Computed values

SevenNet-0 (machine-learned potential) predicts that gamma-AlH3 (+2% uniaxial strain along [100]) has a total energy per atom referenced to zero strain of 0.671 meV atom⁻¹ and a longitudinal stress in uniaxial tension (+) or compression (−) of 1.103 GPa.
DFT (PBEsol) predicts that cubic BaZrO3 (Pm-3m, No. 221) (+2.4% uniaxial strain along [111], other dimensions held) has a total energy per atom referenced to zero strain of 6.726 meV atom⁻¹ and a longitudinal stress in uniaxial tension (+) or compression (−) of 6.312 GPa.